Calculated properties

* rutile (TiO₂), temperature: 300: Boltzmann equation in r2SCAN mean ratio of phonon line width to phonon frequency at 300 K (DFT-BTE, r2SCAN) 20.3 %
* MgCs₄IBr₅ [Cc, monoclinic], temperature: 300: Boltzmann equation in r2SCAN mean ratio of phonon line width to phonon frequency at 300 K (DFT-BTE, r2SCAN) 8.4 %
* BaGe2B2O8 [P-3c1], temperature: 300: Boltzmann equation in r2SCAN mean ratio of phonon line width to phonon frequency at 300 K (DFT-BTE, r2SCAN) 10.3 %
* WPb₂O₅ [C2/m, monoclinic], temperature: 300: Boltzmann equation in r2SCAN mean ratio of phonon line width to phonon frequency at 300 K (DFT-BTE, r2SCAN) 23.4 %